r2SCAN+rVV10 run on NiVSe₄ (nickel vanadium selenide) (Cm) finished: NN Ni–Se separation = 2.39 angstrom, NN V–Se separation = 2.46 angstrom
r²SCAN run on SrAg2In2 (Pnma) finished: NN Ag–In separation = 2.76 angstrom, NN Sr–Ag separation = 3.29 angstrom